DFT results

Ge$_2$Te$_3$ (P1) was studied in r²SCAN+D4, where its ρ$_{calc}$ equals 4.87 g/cc and its energy above the convex hull of competing phases equals 5 meV atom⁻¹.